Simulation summary

Compound; Symmetry; Case; Functional; Remark; Result
interstitial La in amorphous NbN; -; relaxed from the largest voids, mean over sites; RPBE on r2SCAN geometries; "not checked against measurements; a learned potential made the glass; an estimate, as the glass settled further at some sites"; solution energy (against bulk La) -0.11 eV
NbSi₂; P6₂22; point defect Os_{Nb}; PBEsol on r2SCAN geometries; not checked against measurements; solution energy (against bulk Os and bulk Nb) 1.25 eV
amorphous Al₂SiO₅ network; -; one Ne atom, at one cell's lowest site, centred 2.54 Å from the nearest atom of the undisturbed glass, closest contact Ne to O 2.61 Å; r2SCAN on r2SCAN+rVV10 geometries; "not checked against measurements; a learned potential made the glass"; solution energy (from the free gas, negative if bound) 0.15 eV
Ni₃Si; Pm-3m; point defect In_{Ni}; PBEsol on r2SCAN geometries; not checked against measurements; solution energy (against bulk In and bulk Ni) 1.92 eV
interstitial Ni in amorphous SnO₂; -; charge +3, Fermi level at mid-gap, mean over cells' lowest sites; r2SCAN meta-GGA; "not checked against measurements; a learned potential made the glass"; "solution energy (against bulk Ni) -3.06 eV; solution energy (against a free Ni atom) -7.65 eV"
amorphous CaMgSi₂O₆ network; -; one H2O molecule, at one cell's lowest site, centred 2.16 Å from the nearest atom of the undisturbed glass, closest contact H to O 1.51 Å; r2SCAN on r2SCAN+rVV10 geometries; "not checked against measurements; a learned potential made the glass; bonds of the glass change; for the intact gas, which may also react with the glass"; solution energy (from the free gas, negative if bound) -0.83 eV
an extra Rh atom in amorphous Si2N2O; -; charge 0, mean over cells' lowest sites; r2SCAN meta-GGA; "not checked against measurements; a learned potential made the glass; the guest binds to a flaw of the glass in some cells"; "solution energy (against bulk Rh) 1.90 eV; solution energy (against a free Rh atom) -3.51 eV"
Nb₄N₃; I4/mmm; point defect Sc_{Nb}, the lowest of the inequivalent sites; RPBE on r2SCAN geometries; not checked against measurements; solution energy (against bulk Sc and bulk Nb) -1.51 eV
Ta₂C; P-3m1; O at a vacancy trap on the C sublattice, O next to 6 Ta, including the vacancy's formation, O taken from H2O with release of H2, removed C referred to the pure element; RPBE on rescaled r2SCAN geometries; not checked against measurements; "solution energy (without zero-point energy) 1.63 eV; solution energy (with zero-point energy from r2SCAN) 1.41 eV"
amorphous MgSiO₃ network; -; one H2O molecule, at one cell's lowest site, centred 2.45 Å from the nearest atom of the undisturbed glass, closest contact H to O 1.81 Å; PBE0-D3(BJ) on r2SCAN+rVV10 geometries; "not checked against measurements; a learned potential made the glass; bonds of the glass change; for the intact gas, which may also react with the glass"; solution energy (from the free gas, negative if bound) -1.49 eV
TaN; P-62m; point defect Pd_{Ta}, the lowest of the inequivalent sites, rich limits set by the pure elements or spontaneous vacancies, ignoring other compounds; optB86b-vdW on r2SCAN geometries; "not checked against measurements; may not be converged with the cell's size"; "solution energy (Ta-rich, Pd from bulk Pd) 3.65 eV; solution energy (N-rich, Pd from bulk Pd) 0.96 eV"
interstitial Sb in amorphous Ru₅₀Zr₅₀; -; relaxed from the largest voids, mean over sites; PBEsol on r2SCAN geometries; "not checked against measurements; a learned potential made the glass"; "solution energy (against bulk Sb) -0.41 eV; solution energy at the easiest hop's saddle (against bulk Sb) 0.82 eV"
TaB₂; P6/mmm; point defect Au_{Ta}; PBEsol on r2SCAN geometries; not checked against measurements; solution energy (against bulk Au and bulk Ta) 5.17 eV
Ge_i in Si-rich a-SiN:H with 13 at.% H; -; charge +2, Fermi level at mid-gap, mean over cells' lowest sites; DD-PBE0 on r2SCAN geometries; "not checked against measurements; the glass is a bond-switching model"; solution energy (against a free Ge atom) -0.33 eV
Ti₂CN; I4₁/amd; point defect Beᵢ, an ordered alloy; RPBE on r2SCAN geometries; not checked against measurements; solution energy (against bulk Be) 3.15 eV
amorphous InGaZnO₄ network; -; one Ne atom, at one cell's lowest site, centred 2.39 Å from the nearest atom of the undisturbed glass, closest contact Ne to Zn 2.47 Å; rev-vdW-DF2 on r2SCAN+rVV10 geometries; "not checked against measurements; a learned potential made the glass"; solution energy (from the free gas, negative if bound) 0.51 eV
TiAlN₂; I4₁/amd; C at a vacancy trap on the N sublattice, C next to 3 Al and 3 Ti, including the vacancy's formation, C taken from CH4 with release of H2, removed N referred to the pure element; r2SCAN+rVV10 on rescaled r2SCAN geometries; not checked against measurements; "solution energy (without zero-point energy) 3.46 eV; solution energy (with zero-point energy from r2SCAN) 2.92 eV"
Mo₃Al; Pm-3n; point defect W_{Al}, rich limits set by the pure elements or spontaneous vacancies, ignoring other compounds; optB86b-vdW on r2SCAN geometries; not checked against measurements; "solution energy (Mo-rich, W from bulk W) 0.77 eV; solution energy (Al-rich, W from bulk W) 1.68 eV"
interstitial P in amorphous MoN; -; relaxed from the largest voids, mean over sites; PBEsol on r2SCAN geometries; "not checked against measurements; a learned potential made the glass"; solution energy (against bulk P) 0.01 eV
W₂C; P-31m; point defect Taᵢ; r2SCAN meta-GGA; "not checked against measurements; it pushes an atom of W off its site"; solution energy (against bulk Ta) 5.27 eV
Ta₅N₆; P6₃/mcm; point defect Reᵢ; RPBE on r2SCAN geometries; not checked against measurements; solution energy (against bulk Re) 4.62 eV
ZrSi2; Cmcm; Ir on Si's site, the lowest of the inequivalent sites; RPBE on r2SCAN geometries; not checked against measurements; solution energy (against bulk Ir and bulk Si) -0.22 eV
Co; Fm-3m; Ar trapped at a vacancy, ferromagnetic, Ar next to 12 Co, including the vacancy's formation, Ar taken from Ar gas; RPBE; not checked against measurements; "solution energy (without zero-point energy) 7.77 eV; solution energy (with zero-point energy) 7.79 eV"
TiSi; Pnma; point defect W_{Ti}; RPBE on r2SCAN geometries; not checked against measurements; solution energy (against bulk W and bulk Ti) 1.46 eV
IrAl; Pm-3m; point defect Cd_{Al}; optB86b-vdW on r2SCAN geometries; not checked against measurements; solution energy (against bulk Cd and bulk Al) 2.32 eV
AuAl2; Fm-3m; Bi on Al's site; optB86b-vdW on r2SCAN geometries; not checked against measurements; solution energy (against bulk Bi and bulk Al) 1.95 eV
ZrN; Fm-3m; point defect Cd_{Zr}; RPBE on r2SCAN geometries; not checked against measurements; solution energy (against bulk Cd and bulk Zr) 4.64 eV
MoC; P-6m2; point defect In_{Mo}; r2SCAN meta-GGA; not checked against measurements; solution energy (against bulk In and bulk Mo) 5.16 eV
WC; P-6m2; In on C's site; optB86b-vdW on r2SCAN geometries; not checked against measurements; solution energy (against bulk In and diamond) 10.71 eV
Nb₂N; P-31m; point defect Crᵢ; RPBE on r2SCAN geometries; "not checked against measurements; it pushes an atom of N off its site"; solution energy (against bulk Cr) 5.20 eV
Ta₂AlC; P6₃/mmc; point defect Sb_{Ta}; r2SCAN meta-GGA; not checked against measurements; solution energy (against bulk Sb and bulk Ta) 4.62 eV
extra iridium atom in porous organosilicate glass (SiCOH) with a 2:3 methyl-to-Si ratio; -; charge 0, mean over cells' lowest sites; HSE06 on r2SCAN geometries; "not checked against measurements; the glass is a bond-switching model"; solution energy (against a free Ir atom) -2.49 eV